HfMn (Fd-3m): calculated and measured properties

Lattice constant a
- calculated, PBEsol: 11.44 Å
- expt.: 11.812 Å (Ti2Ni type)